DFT results

r2SCAN predicts that carbon on the nitrogen site (CN) (site 1 of 4) in N7Ti6Zr (space group No. 139) (with 7.14% carbon) has a lattice constant a of 3.046 Å, a lattice constant c of 30.10 Å, a mean distance from the doped site to its 6 nearest neighbours of 2.125 Å and a change in volume per atom of 0.433 %.
PBEsol predicts that Ge3Se5Sn3Te (space group No. 8) has a lattice constant a of 18.09 Å, a lattice constant b of 4.097 Å, a lattice constant c of 8.314 Å and a β of the conventional cell of 104.6 °.